Computed values

Formula & Symmetry & Case & Method & Remark & Result \\
\hline
CuBr2 & C2/m & - & rev-vdW-DF2 & - & mean density of states in a window of roughly ±0.2 eV centred on EF 0.665 states/eV per atom; mean Fermi velocity ⟨vF⟩ 3.536 10⁵ m/s \\
La2AgF8 & C2/m & (010)-oriented surface, 5.6 Å thick film & WC & - & mean density of states in a window of roughly ±0.2 eV centred on EF 0.377 states/eV per atom \\
MgLa2Al & Fm-3m & - & r²SCAN+SOC & - & mean density of states in a window of roughly ±0.2 eV centred on EF 0.763 states/eV per atom; mean Fermi velocity ⟨vF⟩ 2.621 10⁵ m/s \\
Ta6Mo5Co & Immm & (001) surface, 6.7 Å film & GGA-PBEsol & - & mean density of states in a window of roughly ±0.2 eV centred on EF 1.077 states/eV per atom; spin polarisation in the vicinity of the Fermi level -1.13 %; largest on-site spin moment 0.877 Bohr magnetons \\
V2Se & P4/nmm & sheet, 3 layers & r²SCAN+D3(BJ) & - & mean density of states in a window of roughly ±0.2 eV centred on EF 0.753 states/eV per atom \\
V3Au2 & I4/mmm & (110)-oriented surface, 6.5 Å thick film & DFT-LDA & - & mean density of states in a window of roughly ±0.2 eV centred on EF 0.751 states/eV per atom \\
Hf2MoIn & P4/mmm & (110)-oriented surface, 4.8 Å thick film & GGA-PBEsol & - & mean density of states in a window of roughly ±0.2 eV centred on EF 1.123 states/eV per atom \\
Sr2Fe2OSe2F2 & I4/mmm & (100)-oriented surface, 6.0 Å thick film & HSEsol & doubtful: the result may owe much to the strain of another method's geometry & mean density of states in a window of roughly ±0.2 eV centred on EF 0.044 states/eV per atom; spin polarisation in the vicinity of the Fermi level 23.60 % \\
HfNbAg & P4/nmm & (001)-oriented surface, 9.6 Å thick film & r²SCAN+D3(BJ)-ATM+SOC & - & mean density of states in a window of roughly ±0.2 eV centred on EF 1.340 states/eV per atom \\
MnPt3Sb8 & R-3 & (0001)-oriented surface, 7.4 Å thick film & HSE & not the ground state & mean density of states in a window of roughly ±0.2 eV centred on EF 0.433 states/eV per atom; spin polarisation in the vicinity of the Fermi level -6.71 %; largest on-site spin moment 3.560 Bohr magnetons \\
ZrWGe & Pnma & (001)-oriented surface, 12.4 Å thick film & r²SCAN+SOC & - & mean density of states in a window of roughly ±0.2 eV centred on EF 0.530 states/eV per atom \\
Ti4Rh5Al & P4/mmm & - & BEEF-vdW & - & mean density of states in a window of roughly ±0.2 eV centred on EF 0.998 states/eV per atom \\
WSnS4 & C2/m & nanosheet, 1 layer thick & r²SCAN+D3(BJ) & - & mean density of states in a window of roughly ±0.2 eV centred on EF 0.263 states/eV per atom \\
V8Sn & I4/mmm & (101)-oriented surface, 11.5 Å thick film & N12 & - & mean density of states in a window of roughly ±0.2 eV centred on EF 1.227 states/eV per atom \\
CoTeI & Pmmn & - & r²SCAN+rVV10 & - & mean density of states in a window of roughly ±0.2 eV centred on EF 0.342 states/eV per atom \\
NbRhPt3 & Cmcm & - & r²SCAN+SOC & - & mean density of states in a window of roughly ±0.2 eV centred on EF 0.763 states/eV per atom \\